r2SCAN+rVV10 with HSE06 band edges gives F-43m GaP(110) on F-43m BeS(110) a hole barrier from the film into the substrate of 1.52 eV and an electron barrier from the substrate into the film of -0.350 eV.
r2SCAN+rVV10 predicts that Mo(110) [Im-3m] on top of BN(110) [F-43m] (remark: this method failed a lab check: work of separation) has a work of separation per unit area of 3.24 J m-2.
G0W0 from r2SCAN (with r2SCAN's spin-orbit coupling added) gives Be2HfF8 (P4/nnc) a theoretical smallest direct gap from G0W0 with spin-orbit coupling of 11.89 eV and a lowest direct bandgap relative to the fundamental bandgap (one-shot GW with spin-orbit interaction) of 0.00 eV.
r2SCAN+rVV10 predicts that MgS(100) [Fm-3m] on top of CuGaS2(110) [I-42d] has a work of separation per unit area of 0.613 J m-2, a shortest interatomic distance across the interface of 2.42 angstrom and an interface dipole Δ of -1.34 eV.
DFT-r2SCAN predicts that Nb2BS (P63/mmc) has a density ρ of 6.68 g cm⁻³, a ΔE vs. competing phases of -12 meV per atom, an E_coh of 6.52 eV atom⁻¹ and an electronic density of states at the Fermi level N(E_F) of 0.32 per eV per atom.
DFT-r2SCAN gives HfPd3In2 (P4/mmm) an incompressibility of 135 GPa.
r2SCAN+rVV10 predicts that Ni(111) [Fm-3m] on top of AuSn(0001) [P6_3/mmc] has a shortest interatomic distance across the interface of 2.53 angstrom and a contact potential difference Φ(film) − Φ(substrate) of 0.145 eV.
r2SCAN+rVV10 predicts that SiTe2(0001) [P-3m1] on top of GaS(0001) [P6_3/mmc] (remark: this method failed a lab check: work of separation) has a work of separation per unit area of 0.236 J m-2.
DFT-r2SCAN predicts that Na3CuTa4O12(112) (No. 115) has an E_surf of 1.33 J m-2.
r2SCAN+rVV10 predicts that the ZrO2(−111) (baddeleyite structure)–Nb(110) interface has an interfacial distance of 1.48 angstrom.
r2SCAN+rVV10 predicts that Ho(0001) [P6_3/mmc] on top of GaN(0001)A [P6_3mc], fit 2 (remark: this method failed a lab check: work of separation) has a work of separation per unit area of 3.91 J m-2.
DFT-r2SCAN predicts that BiGaHf2O8 (No. 3) has an incompressibility of 180 GPa.
r2SCAN+rVV10 gives Ni3Se2(01-12) [R32] on top of NiSi(111) [Pnma] a shortest interatomic distance across the interface of 2.18 angstrom.
r2SCAN+rVV10 predicts that Fm-3m PtIn2(111) on F-43m ZnSe(111)A, fit 2 has a shortest interatomic distance across the interface of 2.67 angstrom and an interface dipole Δ of -0.171 eV.
r2SCAN+rVV10 with HSE06 band edges predicts that I4/mmm MoSi2(001) on Fm-3m BaS(100), fit 2 (remark: this method failed a lab check: a barrier's change between two metals on one substrate) has an electron barrier height of 0.337 eV and a hole barrier height of 2.73 eV.
r2SCAN+rVV10 with HSE06 band edges gives the YF3(101) [Pnma]/C(110) [Fd-3m] interface, fit 3 a hole barrier from the film into the substrate of -3.95 eV.
DFT-r2SCAN gives Pt2Si (P-62m) an electronic density of states at the Fermi level N(E_F) of 0.182 per eV per atom.
r2SCAN+rVV10 with HSE06 band edges predicts that TaNi2(001) [I4/mmm]/BAs(100) [F-43m] (remark: this method failed a lab check: a barrier's change between two metals on one substrate) has an electron barrier height of 1.25 eV and a hole barrier height of 0.503 eV.
DFT-HSE06 predicts that CdIn3GeN5 (No. 20) has a theoretical band-gap energy of 0.95 eV.
r2SCAN+rVV10 gives AlP(110) [F-43m] on top of La2Hf2O7(110) [Fd-3m] a work of separation per unit area of 1.18 J m-2, a shortest interatomic distance across the interface of 1.78 angstrom and an interface dipole Δ of 1.69 eV.
r2SCAN+rVV10 with HSE06 band edges gives Ti(0001) [P6_3/mmc]/Al2O3(01-12) [R-3c] (remark: this method failed a lab check: a barrier's change between two metals on one substrate) an electron barrier height of 2.73 eV and a hole barrier height of 5.46 eV.
HSE06 with spin–orbit coupling predicts that Si0.09375Ge0.90625/Si0.3125Ge0.6875 on Si0.75Ge0.25(110) has an electron barrier from the first layer into the second layer of -0.0470 eV, a hole barrier from the first layer into the second layer of 0.236 eV, a theoretical energy gap of the first layer of 0.513 eV and a theoretical energy gap of the second layer of 0.702 eV.
r2SCAN+rVV10 with HSE06 band edges predicts that LaPt2(110) [Fd-3m]/AlAs(110) [F-43m] (remark: this method failed a lab check: a barrier's change between two metals on one substrate) has an electron barrier height of 0.897 eV and a hole barrier height of 1.08 eV.
r2SCAN+rVV10 with HSE06 band edges gives Mo3B2(100) [P4/mbm]/SrHfO3(001) [Pnma] (remark: this method failed a lab check: a barrier's change between two metals on one substrate) an electron barrier height of 1.22 eV and a hole barrier height of 4.52 eV.
HSE06 with spin–orbit coupling predicts that the In0.9375Ga0.0625As/In0.25Al0.75As0.75Sb0.25 heterojunction, (001) orientation, at the in-plane lattice constant of InAs has an electron barrier from the first layer into the second layer of 0.991 eV, a hole barrier from the first layer into the second layer of -0.0346 eV, a theoretical energy gap of the first layer of 0.277 eV and a theoretical energy gap of the second layer of 1.23 eV.
DFT-r2SCAN gives Sc5Zr4N10 (C2/m) an incompressibility of 216 GPa.
r2SCAN+rVV10 with HSE06 band edges predicts that NbP(001) [I4_1md]/Ge(110) [Fd-3m], fit 2 (remark: this method failed a lab check: a barrier's change between two metals on one substrate) has an electron barrier height of 0.792 eV and a hole barrier height of -0.121 eV.
r2SCAN+rVV10 predicts that Mo(111) [Im-3m] on top of CaF2(111) [Fm-3m] (remark: this method failed a lab check: work of separation) has a work of separation per unit area of 0.628 J m-2.
r2SCAN+rVV10 predicts that LaAlO3(11-20) [R-3c] on top of InP(110) [F-43m] has a work of separation per unit area of 0.830 J m-2, a shortest interatomic distance across the interface of 2.17 angstrom and an interface dipole Δ of -0.419 eV.
HSE06 with spin–orbit coupling predicts that the In0.8125Ga0.1875As/In0.5Al0.1875Ga0.3125As0.625P0.375 heterojunction, (001) orientation, at the in-plane lattice constant of InP has an electron barrier from the first layer into the second layer of 0.474 eV, a hole barrier from the first layer into the second layer of 0.287 eV, a theoretical energy gap of the first layer of 0.421 eV and a theoretical energy gap of the second layer of 1.18 eV.
DFT-r2SCAN predicts that Ta8CoSi3 (No. 124) has a ΔH_f of -0.51 eV atom⁻¹.
r2SCAN+rVV10 predicts that Pm-3m KMgF3(100) on R-3m Sr3V2O8(0001) has a work of separation per unit area of 0.875 J m-2, a shortest interatomic distance across the interface of 2.04 angstrom and an interface dipole Δ of 1.57 eV.